Relaxed structures from a DFT study of BMe3 adsorbed on bare monoclinic HfO2(-111)

They can include metastable forms and reference structures, such as a clean host or a free molecule. Learned potentials proposed many of the starting structures, and made any amorphous part.

A slab (BC3H9Hf36O72), relaxed in r2SCAN+rVV10 with the first 36 atoms held:
121
Lattice="11.8704 0 0 -4.9449 11.0328 0 0 0 30" pbc="T T F"
O 7.925 3.174 5
O 2.319 6.852 5
O -3.286 10.529 5
O 10.59 0.415 5.448
O 4.985 4.093 5.448
O -0.62 7.771 5.448
O 4.385 0.5 5.553
O -1.22 4.177 5.553
O 5.045 7.855 5.553
O 8.164 0.628 5.949
Hf 9.442 2.306 5.904
O 2.559 4.306 5.949
Hf 3.837 5.984 5.904
O -3.046 7.983 5.949
Hf -1.768 9.662 5.904
O 1.771 1.988 6.135
O 8.036 5.665 6.135
O 2.431 9.343 6.135
Hf 3.791 2.556 6.16
Hf -1.815 6.234 6.16
Hf 4.451 9.911 6.16
Hf 6.25 0.095 6.445
Hf 0.579 0.316 6.425
Hf 0.645 3.773 6.445
Hf 6.844 3.994 6.425
Hf 6.91 7.45 6.445
Hf 1.239 7.671 6.425
O 5.826 2.099 6.943
O 0.221 5.776 6.943
O 6.486 9.454 6.943
O -0.571 2.208 7.154
O 5.695 5.886 7.154
O 0.089 9.564 7.154
O 8.513 3.061 7.492
O 2.908 6.738 7.492
O -2.697 10.416 7.492
O 3.735 2.884 8.129
O -1.872 6.575 8.138
O 4.395 10.241 8.125
O 6.628 0.182 8.494
O 1.031 3.853 8.497
O 7.304 7.535 8.502
O 0.229 0.257 8.736
O 6.496 3.944 8.731
O 0.882 7.62 8.735
Hf 5.484 2.022 9.03
Hf -0.124 5.704 9.034
Hf 6.154 9.375 9.035
O 4.21 0.429 9.216
O -1.387 4.106 9.197
O 4.879 7.785 9.207
Hf -0.285 2.234 9.27
Hf 5.98 5.915 9.27
Hf 0.37 9.599 9.288
Hf 8.541 3.541 9.495
Hf 2.932 7.215 9.491
Hf -2.673 10.876 9.517
O 9.64 1.675 9.558
O 4.032 5.346 9.554
O -1.567 9.021 9.585
Hf 8.371 0.085 9.723
Hf 2.766 3.756 9.732
Hf -2.834 7.431 9.77
O 1.77 1.824 10.049
O 2.419 9.195 10.037
O 8.035 5.521 10.06
O 7.217 1.918 10.271
O 1.616 5.599 10.269
O -3.991 9.268 10.303
O 4.527 2.902 10.636
O 5.166 10.265 10.612
O -1.087 6.546 10.661
O -0.263 2.696 11.28
O 5.986 6.336 11.279
O 0.385 10.076 11.301
O 8.825 3.549 11.601
O 3.226 7.236 11.604
O -2.397 10.904 11.674
O 8.037 0.005 11.815
O 2.42 3.684 11.81
O -3.149 7.367 11.882
Hf 1.416 1.774 12.333
Hf 7.618 2.006 12.322
Hf 7.674 5.451 12.341
Hf 2.007 5.674 12.32
Hf 2.074 9.13 12.318
Hf -3.636 9.361 12.39
O 0.19 0.106 12.639
Hf 4.467 3.252 12.601
Hf -1.111 6.831 12.65
O 0.891 7.452 12.627
Hf 5.101 10.565 12.583
O 6.499 3.792 12.657
O 6.292 8.805 12.653
O 5.707 1.494 12.845
O 0.101 5.121 12.834
Hf 5.06 7.145 12.844
Hf -1.195 3.43 12.874
Hf -0.485 10.877 12.931
O 9.468 1.601 13.227
O 3.861 5.273 13.222
O -1.637 8.954 13.215
O 3.28 1.738 13.29
O -2.341 5.292 13.31
O 3.923 9.032 13.322
O 0.338 2.58 13.771
O 6.593 6.305 13.762
O 1.073 9.981 13.757
H 7.825 7.991 14.546
H -4.113 9.78 14.742
B -1.91 8.972 14.782
C -3.532 8.866 14.978
H 2.965 0.261 15.103
H -1.492 6.709 15.084
H -0.033 7.762 15.155
C -1.104 7.701 15.384
C -1.433 10.399 15.434
H -0.355 10.612 15.443
H -3.718 8.763 16.051
H -1.181 7.657 16.474
H -1.687 10.332 16.496

A slab (BC3H9Hf36O72), relaxed in r2SCAN+rVV10 with the first 36 atoms held:
121
Lattice="11.8704 0 0 -4.9449 11.0328 0 0 0 30" pbc="T T F"
O 7.925 3.174 5
O 2.319 6.852 5
O -3.286 10.529 5
O 10.59 0.415 5.448
O 4.985 4.093 5.448
O -0.62 7.771 5.448
O 4.385 0.5 5.553
O -1.22 4.177 5.553
O 5.045 7.855 5.553
O 8.164 0.628 5.949
Hf 9.442 2.306 5.904
O 2.559 4.306 5.949
Hf 3.837 5.984 5.904
O -3.046 7.983 5.949
Hf -1.768 9.662 5.904
O 1.771 1.988 6.135
O 8.036 5.665 6.135
O 2.431 9.343 6.135
Hf 3.791 2.556 6.16
Hf -1.815 6.234 6.16
Hf 4.451 9.911 6.16
Hf 6.25 0.095 6.445
Hf 0.579 0.316 6.425
Hf 0.645 3.773 6.445
Hf 6.844 3.994 6.425
Hf 6.91 7.45 6.445
Hf 1.239 7.671 6.425
O 5.826 2.099 6.943
O 0.221 5.776 6.943
O 6.486 9.454 6.943
O -0.571 2.208 7.154
O 5.695 5.886 7.154
O 0.089 9.564 7.154
O 8.513 3.061 7.492
O 2.908 6.738 7.492
O -2.697 10.416 7.492
O 3.738 2.892 8.13
O -1.87 6.563 8.129
O 4.397 10.249 8.13
O 6.637 0.182 8.498
O 1.031 3.859 8.501
O 7.297 7.536 8.495
O 0.226 0.268 8.738
O 6.491 3.94 8.733
O 0.885 7.617 8.731
Hf 5.487 2.024 9.032
Hf -0.116 5.702 9.032
Hf 6.144 9.382 9.033
O 4.216 0.43 9.196
O -1.389 4.107 9.21
O 4.874 7.786 9.192
Hf -0.296 2.249 9.303
Hf 5.981 5.919 9.272
Hf 0.376 9.594 9.274
Hf 8.54 3.536 9.503
Hf 2.934 7.217 9.502
Hf -2.67 10.884 9.484
O 9.638 1.67 9.576
O 4.041 5.349 9.573
O -1.569 9.026 9.565
Hf 8.372 0.072 9.743
Hf 2.773 3.767 9.736
Hf -2.839 7.434 9.736
O 1.768 1.837 10.038
O 8.027 5.512 10.043
O 2.422 9.189 10.038
O 7.224 1.922 10.28
O 1.616 5.597 10.281
O -3.988 9.277 10.27
O 4.517 2.883 10.643
O -1.084 6.575 10.635
O 5.171 10.235 10.644
O -0.269 2.697 11.323
O 6.003 6.411 11.276
O 0.397 10.063 11.283
O 8.846 3.568 11.641
O 3.213 7.239 11.622
O -2.382 10.93 11.605
O 2.431 3.674 11.82
O -3.183 7.37 11.814
O 3.075 11.023 11.825
Hf 1.458 1.735 12.25
Hf 7.611 1.994 12.325
Hf 7.665 5.468 12.335
Hf 1.999 5.669 12.34
Hf 2.076 9.129 12.348
Hf -3.607 9.357 12.327
O 0.224 0.114 12.586
Hf 4.466 3.223 12.615
O 6.486 3.787 12.609
Hf -1.141 6.912 12.602
O 0.88 7.456 12.644
Hf 5.128 10.579 12.619
O 5.704 1.472 12.845
O 0.079 5.133 12.833
O 6.363 8.828 12.843
Hf -1.236 3.495 12.944
Hf 5.073 7.152 12.873
Hf -0.518 10.82 12.877
O 9.484 1.568 13.185
O 3.874 5.27 13.212
O -1.735 8.962 13.212
O 3.272 1.67 13.3
O -2.35 5.4 13.282
O 3.931 9.033 13.32
O 0.419 2.572 13.749
O 6.589 6.274 13.767
O 0.996 9.95 13.774
H 9.58 3.186 15.1
H 10.912 0.63 15.341
B 0.116 2.64 15.255
H -1.263 4.621 15.363
C -1.309 3.533 15.482
H 1.441 4.462 15.528
H 0.791 0.51 15.587
C -0.09 1.13 15.798
H 2.276 2.93 15.806
C 1.324 3.453 15.952
H -1.436 3.38 16.555
H -0.25 1.092 16.88
H 1.191 3.582 17.031

A slab (BC3H9Hf36O72), relaxed in r2SCAN+rVV10 with the first 36 atoms held:
121
Lattice="11.8704 0 0 -4.9449 11.0328 0 0 0 30" pbc="T T F"
O 7.925 3.174 5
O 2.319 6.852 5
O -3.286 10.529 5
O 10.59 0.415 5.448
O 4.985 4.093 5.448
O -0.62 7.771 5.448
O 4.385 0.5 5.553
O -1.22 4.177 5.553
O 5.045 7.855 5.553
O 8.164 0.628 5.949
Hf 9.442 2.306 5.904
O 2.559 4.306 5.949
Hf 3.837 5.984 5.904
O -3.046 7.983 5.949
Hf -1.768 9.662 5.904
O 1.771 1.988 6.135
O 8.036 5.665 6.135
O 2.431 9.343 6.135
Hf 3.791 2.556 6.16
Hf -1.815 6.234 6.16
Hf 4.451 9.911 6.16
Hf 6.25 0.095 6.445
Hf 0.579 0.316 6.425
Hf 0.645 3.773 6.445
Hf 6.844 3.994 6.425
Hf 6.91 7.45 6.445
Hf 1.239 7.671 6.425
O 5.826 2.099 6.943
O 0.221 5.776 6.943
O 6.486 9.454 6.943
O -0.571 2.208 7.154
O 5.695 5.886 7.154
O 0.089 9.564 7.154
O 8.513 3.061 7.492
O 2.908 6.738 7.492
O -2.697 10.416 7.492
O 3.736 2.886 8.131
O -1.869 6.572 8.13
O 4.395 10.245 8.134
O 6.638 0.181 8.497
O 1.031 3.856 8.496
O 7.295 7.539 8.498
O 0.226 0.261 8.732
O 6.49 3.937 8.733
O 0.886 7.617 8.733
Hf 5.487 2.02 9.033
Hf -0.12 5.7 9.031
Hf 6.143 9.382 9.042
O 4.214 0.429 9.202
O -1.39 4.108 9.199
O 4.877 7.785 9.213
Hf -0.289 2.237 9.272
Hf 5.979 5.914 9.272
Hf 0.376 9.594 9.273
Hf 8.538 3.54 9.498
Hf 2.933 7.213 9.499
Hf -2.672 10.889 9.501
O 9.639 1.674 9.571
O 4.033 5.344 9.564
O -1.565 9.024 9.576
Hf 2.766 3.752 9.74
Hf -2.842 7.433 9.744
Hf 8.377 0.075 9.753
O 1.76 1.833 10.045
O 8.029 5.519 10.036
O 2.425 9.191 10.046
O 7.22 1.915 10.282
O 1.613 5.591 10.276
O -3.985 9.274 10.284
O 4.518 2.887 10.646
O -1.092 6.561 10.641
O 5.179 10.26 10.652
O -0.267 2.705 11.282
O 5.99 6.346 11.284
O 0.407 10.078 11.278
O 8.812 3.579 11.615
O 3.215 7.234 11.614
O -2.395 10.922 11.627
O 8.038 0 11.849
O 2.422 3.672 11.829
O -3.187 7.351 11.835
Hf 1.403 1.776 12.342
Hf 7.603 2.01 12.331
Hf 2 5.674 12.328
Hf 2.067 9.133 12.347
Hf -3.602 9.354 12.345
Hf 7.671 5.459 12.352
Hf 4.459 3.218 12.617
Hf -1.141 6.895 12.609
O 0.88 7.461 12.637
Hf 5.119 10.563 12.646
O 0.224 0.097 12.666
O 6.481 3.788 12.667
O 6.325 8.806 12.735
O 5.689 1.471 12.829
O 0.089 5.144 12.829
Hf -1.199 3.471 12.865
Hf 5.063 7.138 12.855
Hf -0.527 10.823 12.864
O 9.461 1.631 13.222
O 3.859 5.268 13.229
O -1.698 8.941 13.18
O 3.259 1.683 13.331
O -2.339 5.359 13.331
O 3.916 9.013 13.329
O 0.316 2.593 13.774
O 6.592 6.299 13.777
O 0.987 9.955 13.774
H 7.614 8.459 14.872
H 10.743 0.698 15.025
H 5.385 9.956 15.114
H 1.876 1.154 15.536
H -2.699 9.084 15.526
C -3.786 9.118 15.613
C 5.925 10.793 15.579
B -4.417 10.537 15.838
C 1.415 0.658 16.404
H 5.404 10.979 16.526
H 7.85 8.607 16.563
H 0.865 1.445 16.923
H 2.242 0.31 17.028
